{"compound": "SnCs2I6", "space_group": "Fm-3m, #225", "system": "tantalum substituting for tin, substitution level 1/4", "method": "PBEsol", "lattice constant a [Å]": 11.52, "mean distance from the doped site to its 6 nearest neighbours [Å]": 2.745, "change in volume per atom [%]": -0.477}
{"compound": "ilmenite-type MnGeO3", "method": "PBEsol", "lattice constant a [Å]": 5.010, "lattice constant c [Å]": 14.31, "observed": "a = 5.015 Å (ilmenite, high-pressure phase)"}
{"compound": "fluorite-type CoSi2", "method": "PBEsol", "lattice constant a [Å]": 5.313, "density [g/cm³]": 5.098, "mean distance to the nearest neighbour [Å]": 2.301, "shortest distance between two atoms [Å]": 2.301, "observed": "a = 5.365 Å (300 K), density 4.92 g/cm³ (CaF2 type)"}
{"compound": "MoW3Se4Te4", "space_group": "Pmm2, #25", "method": "PBE+D3(BJ)", "lattice constant a [Å]": 3.388, "lattice constant b [Å]": 13.37, "lattice constant c [Å]": 5.854}
{"compound": "β-Si3N4", "system": "oxygen substituting for nitrogen (site 1 of 2), substitution level 1/16", "method": "LDA", "lattice constant a [Å]": 7.527, "lattice constant c [Å]": 2.948, "mean distance from the doped site to its 3 nearest neighbours [Å]": 1.788, "change in volume per atom [%]": 0.564}
{"compound": "CdPbS2", "space_group": "R-3m, #166", "method": "PBEsol", "lattice constant a [Å]": 3.999, "lattice constant c [Å]": 19.53, "density [g/cm³]": 7.067, "mean distance to the nearest neighbour [Å]": 2.779, "shortest distance between two atoms [Å]": 2.729}
{"compound": "HfZrNb2O8", "space_group": "P422", "method": "PBE", "lattice constant a [Å]": 5.134, "lattice constant c [Å]": 5.084}
{"compound": "LiB4Ge", "space_group": "Pmmm", "system": "In substituting for Li, 1 in 4", "method": "PBE", "lattice constant a [Å]": 3.051, "lattice constant b [Å]": 3.689, "lattice constant c [Å]": 5.265, "mean distance from the doped site to its 12 nearest neighbours [Å]": 2.612, "change in volume per atom [%]": 3.552}
{"compound": "NbHf3N4", "space_group": "C2/m, #12", "system": "sodium substituting for hafnium (site 2 of 2), 16.7% Na doping", "method": "PBEsol", "lattice constant a [Å]": 10.43, "lattice constant b [Å]": 3.157, "lattice constant c [Å]": 5.503, "mean distance from the doped site to its 6 nearest neighbours [Å]": 2.307, "change in volume per atom [%]": 0.107}
{"compound": "Rh4SrBaGe4", "space_group": "C2/m, #12", "method": "PBEsol", "lattice constant a [Å]": 11.86, "lattice constant b [Å]": 4.179, "lattice constant c [Å]": 8.366, "density [g/cm³]": 7.938, "mean distance to the nearest neighbour [Å]": 2.605, "β of the conventional cell [°]": 110.6}
{"compound": "Sn2SiGe3", "space_group": "Imm2, #44", "method": "PBEsol", "lattice constant a [Å]": 4.175, "lattice constant b [Å]": 4.193, "lattice constant c [Å]": 17.86, "density [g/cm³]": 5.135, "mean distance to the nearest neighbour [Å]": 2.523, "shortest distance between two atoms other than H [Å]": 2.467}
{"compound": "In6P3As2Sb", "space_group": "P1, #1", "method": "PBEsol", "lattice constant a [Å]": 4.280, "lattice constant b [Å]": 7.421, "lattice constant c [Å]": 11.32}
{"compound": "ZnMg", "space_group": "C2/m, #12", "method": "PBE", "lattice constant a [Å]": 10.32, "lattice constant b [Å]": 3.054, "lattice constant c [Å]": 4.917, "density [g/cm³]": 4.081, "mean distance to the nearest neighbour [Å]": 2.789, "β of the conventional cell [°]": 109.6}
{"compound": "YSc2In2N5", "space_group": "R3m", "method": "r2SCAN", "lattice constant a [Å]": 3.301, "lattice constant c [Å]": 39.99}
{"compound": "Si2GeSn", "space_group": "P-4m2, #115", "system": "arsenic substituting for germanium, substitution level 1/8", "method": "PBEsol", "lattice constant a [Å]": 4.099, "lattice constant c [Å]": 5.762, "mean distance from the doped site to its 4 nearest neighbours [Å]": 2.476, "change in volume per atom [%]": 0.503}
{"compound": "Ni2GeSi", "space_group": "Pmn21, #31", "method": "PBE", "lattice constant a [Å]": 3.393, "lattice constant b [Å]": 5.331, "lattice constant c [Å]": 5.737, "density [g/cm³]": 6.978, "mean distance to the nearest neighbour [Å]": 2.322, "shortest distance between two atoms [Å]": 2.279}
{"compound": "CrCoCu", "space_group": "Imm2", "method": "PBEsol", "lattice constant a [Å]": 2.479, "lattice constant b [Å]": 3.496, "lattice constant c [Å]": 7.402, "density [g/cm³]": 9.033, "mean distance to the nearest neighbour [Å]": 2.431, "shortest distance between two atoms [Å]": 2.425}
{"compound": "Pt7Li", "space_group": "Fm-3m, #225", "system": "nickel substituting for platinum (next to 2 Li and 10 Pt), substitution level 1/28", "method": "PBE", "lattice constant a [Å]": 7.825, "mean distance from the doped site to its 12 nearest neighbours [Å]": 2.737, "change in volume per atom [%]": -0.875}
{"compound": "wurtzite AlAs", "space_group": "P63mc", "method": "PBEsol", "lattice constant a [Å]": 4.011, "lattice constant c [Å]": 6.591}
{"compound": "Sn3Si7", "space_group": "R3m, #160", "system": "arsenic substituting for silicon (site 7 of 7), 4.76% As doping", "method": "PBEsol", "lattice constant a [Å]": 4.096, "lattice constant c [Å]": 49.72, "mean distance from the doped site to its 4 nearest neighbours [Å]": 2.515, "change in volume per atom [%]": 0.292}
{"compound": "MnPTe3", "system": "sheet", "method": "PBE", "lattice constant a [Å]": 6.817, "height between the outermost atoms [Å]": 3.548}
{"compound": "NiNa2O2", "space_group": "C2/m, #12", "method": "r2SCAN", "lattice constant a [Å]": 5.349, "lattice constant b [Å]": 9.451, "lattice constant c [Å]": 2.827}
{"compound": "Li2ClBr", "space_group": "P3m1, #156", "method": "PBEsol", "lattice constant a [Å]": 4.008, "lattice constant c [Å]": 6.403}
{"compound": "MgZn5O6", "space_group": "Cm", "system": "Al substituting for Zn (site 4 of 5), 1 in 15", "method": "PBEsol", "lattice constant a [Å]": 11.81, "lattice constant b [Å]": 3.240, "lattice constant c [Å]": 7.642, "mean distance from the doped site to its 4 nearest neighbours [Å]": 1.801, "change in volume per atom [%]": -0.007}